{"formula": "Sc2Fe2CSn2", "sg": "C2/m", "case": "(010) surface, 6.7 Å film", "xc": "vdW-DF", "net magnetization [μB/atom]": 0.56}
{"formula": "VCrFe2(110) surface", "sg": "F-43m", "case": "4.0-Å-thick slab", "xc": "SOGGA", "net magnetization [μB/atom]": 0.60}
{"formula": "NaDySe2", "sg": "R-3m", "case": "(11-20) surface, 4.1 Å film", "xc": "HSE", "net magnetization [μB/atom]": 1.25}
{"formula": "YMn2Ge2(100) surface", "sg": "I4/mmm", "case": "5.8-Å-thick slab", "xc": "GGA-PBEsol", "net magnetization [μB/atom]": 0.86}
{"formula": "Co4Pt4Ni5Rh", "sg": "Pm", "xc": "GGA-PBEsol", "net magnetization [μB/atom]": 0.84}
{"formula": "Pt6Ni5Al", "sg": "C2/m", "case": "(100) surface, 12.9 Å film", "xc": "r²SCAN", "net magnetization [μB/atom]": 0.51}
{"formula": "PuCl3", "sg": "P63/m", "xc": "MS0", "net magnetization [μB/atom]": 1.25}
{"formula": "inverse Heusler Fe2CoSi(110) surface", "sg": "F-43m", "case": "3.9-Å-thick slab", "xc": "optB88-vdW", "net magnetization [μB/atom]": 1.45}
{"formula": "Co2In3", "sg": "P-3m1", "xc": "SOGGA", "net magnetization [μB/atom]": 0.17}
{"formula": "Fe4Co2SiGe", "sg": "P-4m2", "xc": "r²SCAN", "net magnetization [μB/atom]": 1.41}
{"formula": "BaSrCrO4", "sg": "P21/m", "case": "(110) surface, 8.0 Å film", "xc": "r²SCAN+rVV10", "net magnetization [μB/atom]": 0.29}
{"formula": "Co2Cu5", "sg": "C2/m", "xc": "vdW-DF-cx", "net magnetization [μB/atom]": 0.42}
{"formula": "FeIr2(100) surface", "sg": "C2/m", "case": "4.7-Å-thick slab", "xc": "HSE12s", "remark": "not the ground state", "net magnetization [μB/atom]": 1.40}
{"formula": "TlNiO3(001) surface", "sg": "Pnma", "case": "7.8-Å-thick slab", "xc": "HSE", "net magnetization [μB/atom]": 0.20}
{"formula": "Fe4Co(10-10) surface", "sg": "P-3m1", "case": "6.3-Å-thick slab", "xc": "GGA-PBEsol", "remark": "doubtful", "net magnetization [μB/atom]": 0.70}
{"formula": "CrNbF6", "sg": "P4/mmm", "xc": "vdW-DF2", "net magnetization [μB/atom]": 0.20}